Simulation summary

Sr3Al2Sn4 (C2/m, #12), (010) slab, 9.1 Å thin film by r²SCAN → density of states within about 0.2 eV of the Fermi level 0.294 states/eV per atom
KTaO3 (potassium tantalate) (C2/c, #15) by HSE06 → lattice constant a 11.66 Å, lattice constant b 10.67 Å, lattice constant c 5.259 Å
In5Ga3Se8 (Pm, #6), sulfur on the selenium site (site 8 of 8), 12.5% S-doped by HSE06+D3(BJ) → theoretical widest gap near the Fermi level 1.298 eV, theoretical gap between filled and empty levels 1.298 eV
WMn2Si (P4/mmm), neutral Mn-on-Si antisite, 32-atom cell, from the pure elements by r2SCAN+rVV10 → defect formation energy 0.8 eV
La2CuSi2 (C2/m, #12), antimony on the silicon site (3-fold site), 1 out of 12 by AM05 (remark: doubtful: it includes the strain energy of another functional's geometry) → substitution energy 0.0 eV
Sb2AsS2 (C2/m, #12), atomically thin sheet, 1L nanosheet by LDA → ionization energy 4.6 eV
Pd4Ag3Cu (C2/m, #12), mercury on the silver site (next to 4 Ag and 8 Pd), 1 out of 12 by SevenNet-0 (machine-learned potential) → substitution energy -0.3 eV
FeIn2S4 (I-42m) by r²SCAN → lattice constant a 5.597 Å, lattice constant c 11.03 Å